DFT results

migration of Al atoms through the bulk copper lattice / RPBE (remark: the same calculation in r2SCAN missed its lab check) / sum of migration energy and any defect formation energy: 1.63 eV
vapor-phase conversion of In(CH₃)₃ and SiH₂Cl₂ into In(CH₃)₂Cl and SiH₂ClCH₃ by exchange of ligands / transition-state theory with Eckart tunneling on PW6B95-D3(BJ)//ωB97X-D3(BJ) (remark: not checked against measurements) / decadic logarithm of the reaction rate constant in cm³ per molecule per second at 100 °C in the high-pressure limit: -25.4 / decadic logarithm of the reaction rate constant in cm³ per molecule per second at 200 °C in the high-pressure limit: -23.3 / decadic logarithm of the reaction rate constant in cm³ per molecule per second at 300 °C in the high-pressure limit: -21.9 / decadic logarithm of the reaction rate constant in cm³ per molecule per second at 400 °C in the high-pressure limit: -20.9
a-InGaZnO₄ surface, OH coverage 6.9 nm⁻², reaction O-H* + HfCl4 → O-HfCl3* + HCl (first ligand exchange), 1.16 nm² cell / HSE06-D3(BJ)//r²SCAN+rVV10 (remark: r2SCAN+rVV10 missed its lab check on barriers; one patch of a glass that a learned potential made) / TS energy vs. separated reactants: -1.71 eV / E_b,rev referenced to the adsorbed products: 0.26 eV
gas-phase reaction SbCl2(OH) → SbCl2 + OH / r²SCAN-D4//PBE0-D3(BJ) (remark: not checked against measurements) / bond dissociation enthalpy at 298 K: 347.7 kJ mol⁻¹
pyridine adsorbed on a free monolayer of h-BN, coverage 0.74 per nm², intact / rev-vdW-DF2//r²SCAN+rVV10 (remark: not checked against measurements) / E_slab+ads − E_slab − E_ads,free: -0.41 eV
clean Ru(0001), inhibitor layer of butanal (bound by butanal → C4H7O* + ½ H2), 1.57 nm² cell / optB88-vdW//r²SCAN+rVV10 (remark: r2SCAN+rVV10 missed its lab check on layers' densities and losses) / saturation coverage θ_sat (filled until no sites remain or further molecules gain over 1.3 eV less than the first): 4.4 molecules per nm²
rutile TiO₂ codoped with 1 N_O and 1 F_O per 8 f.u., lowest arrangement found, stress-free, space group Cm, the ideal rutile cell's axes a ≤ b, single domain at 0 K and fixed strain / r²SCAN+rVV10 with PBEsol's Born charges and ε∞ (remark: this method missed its lab check; undoped rutile TiO2 comes out much too soft) / lowest principal static dielectric constant: 87.7 / intermediate principal static relative permittivity: 111 / maximum principal static relative permittivity: 164
4H-silicon carbide, B-vacancy pair (B_Si–V_C), 4H polytype, charge +1, on the C site with 4 Si at 1.88 to 1.90 Å and the Si site with 4 C at 1.89 to 1.90 Å / r²SCAN (remark: the vacancy's electrons may be shared out unevenly) / mean Bader charge per atom for 3 C atoms lying 2.1 Å from the defect center: -2.62 e / mean Bader charge per atom for 3 Si atoms lying 2.6 Å from the defect center: 2.17 e / mean Bader charge per atom for 6 C atoms lying 3.3 Å from the defect center: -2.69 e / mean Bader charge per atom for 3 Si atoms lying 3.7 Å from the defect center: 2.72 e
RuAl (Pm-3m), Mo on Al's site, rich limits set by the pure elements or spontaneous vacancies, ignoring other compounds / PBEsol on r²SCAN geometries (remark: not checked against measurements) / heat of solution of bulk molybdenum at the Ru-rich limit: -0.61 eV / heat of solution of bulk molybdenum at the Al-rich limit: 0.64 eV
unsupported (100) nanosheet comprising 6 cationic layers of orthorhombic Pca21-Hf₀.₅Zr₀.₅O₂, polar axis c, Hf and Zr in alternate planes, with 2 HCl taken up on each face per 26 Å² cell / r²SCAN+rVV10 (remark: not checked against measurements) / surface stress component parallel to the 5.04 Å lattice vector (positive = tensile): -4.67 N/m / surface stress perpendicular to the 5.04 Å cell edge (tensile positive): -4.92 N/m / surface shear stress magnitude along the 5.04 Å cell vector: 1.38 N/m
VN (vanadium nitride) (P6̄m2, #187), vacancy-assisted W migration, on V's site, paired with a vacancy of V, rich limits set by the pure elements or spontaneous vacancies, ignoring other compounds / optB86b-vdW on r²SCAN geometries (remark: the same calculation in r2SCAN missed its lab check; diffusion in real samples may be far faster) / V-rich activation energy for diffusion via equilibrium vacancies: 7.77 eV / N-rich activation energy for diffusion via equilibrium vacancies: 5.04 eV
clean TiSi₂(001) with the C54 structure, reaction MoO2Cl2 → MoO2Cl* + Cl* at a full inhibitor layer of ethanol (bound by EtOH → C2H5O* + H*; 5.1 per nm²), less one molecule per cell,, 1.57 nm² cell, gas at 10 Pa / transition-state theory on r²SCAN+rVV10 (remark: not checked against measurements; an unconfirmed saddle; other bonds change too; the inhibitors move aside, over an unknown barrier; the slab has a lower form; with estimated vibrations) / activation energy for reaction out of the adsorbed state from the Arrhenius equation at 400 °C: 0.71 eV / log10(A / s⁻¹) for the reaction from the adsorbed state at 400 °C: 13.2 / decadic logarithm of the rate coefficient in s⁻¹ for reaction out of the adsorbed state at 400 °C: 7.9 / log k_b (base 10, backward reaction, s⁻¹) at 400 °C: 3.3 / log10 of the gross forward rate per site in s⁻¹ at 400 °C, not corrected for the reverse reaction: 4.2